{"compound": "chalcopyrite magnesium silicon phosphide", "system": "uniaxial ε_[110] = +2%, ε⊥ = 0", "method": "SevenNet-0 (machine-learned potential)", "ΔE vs. the undeformed cell [meV per atom]": 2.912, "longitudinal stress in uniaxial tension (+) or compression (−) [GPa]": 2.169}
{"compound": "BaCuSn3", "space_group": "I4mm", "method": "BEEF-vdW", "remark": "without LO-TO splitting", "highest phonon wavenumber at q = 0 (without LO–TO splitting) [cm⁻¹]": 158}
{"compound": "Pd₃PtAu₂In₆", "space_group": "Immm", "method": "GGA-PBEsol", "mean atomic volume [A^3/atom]": 17.9}
{"compound": "SrMg₂P₂O₈", "space_group": "R3̄", "method": "HSE06+BSE", "Eb (lowest direct exciton) [eV]": 0.800, "refractive index at 589 nm including excitonic effects": 1.724}